DFT results

AlN(10$\bar{1}$0) with all Al on-top sites singly occupied by OH and all N on-top sites by H, band of the bend of NH bonded to three Al (mixed with the bend of OH bonded to Al and Mo; the 2nd highest in wavenumber of 3 such; 2 modes per cell) at the reacting site after the step O-H* + MoO2Cl2 → O-MoO2Cl* + HCl, 0.9 nm² surface cell by r²SCAN+rVV10 (remark: the product may have lower forms) => contrib. of named motion to band 60 %
α-cristobalite SiO2(101) with 4.9 single silanols per nm², band of the skeletal bend at CH bonded to two C and O (mixed with the skeletal bend at Hf bonded to five O; rock of CH3 bonded to C; the higher in wavenumber of 2 such; 4 modes per cell) at the reacting site after the step O-H* + Hf(OiPr)4 → O-Hf(OiPr)3* + iPrOH, 1.6 nm² cell by r²SCAN+rVV10 (remark: the product may have lower forms) => contrib. of named motion to band 33 %
HfO$_2$($\bar{1}$11) (monoclinic, hydroxylated, terminal OH 2.3/nm², bridging OH 2.3/nm²), band of the twist of CH2 bonded to C and Si (mixed with the rock of CH3 bonded to C; the lower in wavenumber of 2 such; one mode per cell) at the reacting site after the step O-H* + Si(nPr)Cl3 → O-Si(nPr)Cl2* + HCl, 1.3 nm² surface cell by r²SCAN+rVV10 (remark: the product may have lower forms) => contrib. of named motion to band 47 %
clean Si(001)-2×1, band of the wag of GeH2 bonded to Ge (mixed with the rock of GeH2 bonded to Ge; the lower in wavenumber of 2 such; one mode per cell) at the reacting site after the step Ge2H6(g) → Ge2H5* + H* (at the two atoms of one dimer (bare Ge and bare Ge)), 2.4 nm² cell by r²SCAN+rVV10 (remark: the product may have lower forms) => contrib. of named motion to band 45 %